Calculated properties

amorphous Si51C28N15H6 at 2.191 g/cm³
functional: r2SCAN+rVV10
remark: a learned potential made the glass; this method failed its lab check; its conductivities tend to be low
Allen-Feldman thermal conductivity at room temperature: 0.788 W/m·K
thermal diffusivity coefficient at room temperature: 0.468 mm²/s

amorphous Si53B47 oxide
functional: r2SCAN+rVV10
remark: a learned potential made the glass; the cells have voids
ε_∞: 2.10
static relative permittivity: 3.46